DFT results

Formula	Space group	Theory	Remark	Mixing enthalpy with respect to P4/mmm Pb2FeTaO6 and P4/mmm Pb2RuTaO6 [meV per atom]
Pb4FeRuTa2O12	I4/mmm	r2SCAN	doubtful: the cell and its end members may not have kept one structure	-21.41